According to HSE06, tetragonal Al4Bi3Sb (I4mm) (remark: doubtful: it relaxed to a cell whose proportions differ from the given one's by over 8%) has a min. optical phonon freq. at Γ (imag. as negative) of -32.73 1/cm.
At the PBEsol level, Y4Li4Se3STe4 (Pm) shows a min. optical phonon freq. at Γ (imag. as negative) of 47.38 1/cm.
At the PBEsol level, Z-phase TaCrN (P4/nmm) shows a min. optical phonon freq. at Γ (imag. as negative) of 107.4 1/cm.
At the PBEsol level, AgCdSbS4 (I-4) shows a min. optical phonon freq. at Γ (imag. as negative) of 43.66 1/cm.
At the rVV10 level, monoclinic C7H4I2O (P21) shows a min. optical phonon freq. at Γ (imag. as negative) of 13.65 1/cm.
At the PET-OMAD-S (machine-learned potential) level, tetragonal Cs2SrCdSb2 (P-4m2) shows a min. optical phonon freq. at Γ (imag. as negative) of 43.11 1/cm.
According to rVV10, C24H12Cl4N4O2S8 (P-1) (at 1 GPa) has a min. optical phonon freq. at Γ (imag. as negative) of 42.43 1/cm.
According to r²SCAN, tetragonal La2MnPd3P4 (P-4m2) (remark: not the ground state) has a min. optical phonon freq. at Γ (imag. as negative) of 59.29 1/cm.
According to PBEsol, orthorhombic Nb3Ta2W3 (Immm) has a min. optical phonon freq. at Γ (imag. as negative) of 85.52 1/cm.
At the SevenNet-l3i5 (machine-learned potential) level, trigonal CdMg2ZnS4 (P3m1) shows a min. optical phonon freq. at Γ (imag. as negative) of 40.88 1/cm.
At the HSE06 level, trigonal Ba2NiAg3Si2 (P3m1) shows a min. optical phonon freq. at Γ (imag. as negative) of 36.39 1/cm.
According to PBEsol, tetragonal TiFe2Cd (P4/mmm) (remark: doubtful) has a min. optical phonon freq. at Γ (imag. as negative) of 136.6 1/cm.
According to PET-MAD-S 1.6 (machine-learned potential), orthorhombic In5AuSb6 (C222) has a min. optical phonon freq. at Γ (imag. as negative) of 34.69 1/cm.
At the SevenNet-l3i5 (machine-learned potential) level, trigonal CuZnTe2 (P3m1) shows a min. optical phonon freq. at Γ (imag. as negative) of 30.18 1/cm.
According to MACE-MPA-0 (machine-learned potential), rhombohedral Na5CuAs2 (R-3m) has a min. optical phonon freq. at Γ (imag. as negative) of 55.48 1/cm.
According to SevenNet-0 (machine-learned potential), NaScRuH6 (F-43m) has a min. optical phonon freq. at Γ (imag. as negative) of 139.1 1/cm.
At the PBEsol level, rhombohedral AuIF6 (R-3) shows a min. optical phonon freq. at Γ (imag. as negative) of 17.43 1/cm.
At the PBEsol level, orthorhombic Hf3Co4Ge4 (Immm) shows a min. optical phonon freq. at Γ (imag. as negative) of 78.23 1/cm.
According to PET-OMAD-S+D3(BJ) (machine-learned potential), YScInN3 (Imm2) has a min. optical phonon freq. at Γ (imag. as negative) of 129.2 1/cm.
According to PET-OMat-S (machine-learned potential), Hf2V (C2/m) has a min. optical phonon freq. at Γ (imag. as negative) of 37.05 1/cm.
According to PET-OMat-S (machine-learned potential), La3GeN (Pm-3m) has a min. optical phonon freq. at Γ (imag. as negative) of 76.50 1/cm.
According to PBEsol, tetragonal Pd8Ge (I4/mmm) has a min. optical phonon freq. at Γ (imag. as negative) of 100.5 1/cm.
According to PET-MAD-S 1.6 (machine-learned potential), Ti4PbC2Se (P-6m2) has a min. optical phonon freq. at Γ (imag. as negative) of 55.63 1/cm.
According to PET-OMat-S (machine-learned potential), thortveitite-type manganese(II) pyrovanadate (-2.4% biaxial strain parallel to (001), zero out-of-plane strain) has a min. optical phonon freq. at Γ (imag. as negative) of 91.88 1/cm.
According to PET-OMat-S (machine-learned potential), cubic CsVCl6 (F-43m) has a min. optical phonon freq. at Γ (imag. as negative) of 32.09 1/cm.
According to PBEsol, hexagonal MgPbSSe (P-6m2) (biaxial ε∥ = +1.6%, (0001) plane) has a min. optical phonon freq. at Γ (imag. as negative) of 35.16 1/cm.
At the SevenNet-l3i5 (machine-learned potential) level, ScPd6Sb (P4/mmm) shows a min. optical phonon freq. at Γ (imag. as negative) of 46.24 1/cm.
According to SevenNet-0 (machine-learned potential), tetragonal Zr4TiZn5 (P4/mmm) has a min. optical phonon freq. at Γ (imag. as negative) of 43.89 1/cm.
According to r²SCAN, TaMnIrNi (Pmmm) (remark: doubtful) has a min. optical phonon freq. at Γ (imag. as negative) of 136.9 1/cm.
At the WC level, tetragonal MgHgPb2As4 (I-4) shows a min. optical phonon freq. at Γ (imag. as negative) of 26.63 1/cm.
At the PET-OMAD-S (machine-learned potential) level, rhombohedral HgAl4As4S (R3m) shows a min. optical phonon freq. at Γ (imag. as negative) of 24.79 1/cm.
At the MACE-MPA-0 (machine-learned potential) level, Mo2CrMn (Fm-3m) shows a min. optical phonon freq. at Γ (imag. as negative) of 186.3 1/cm.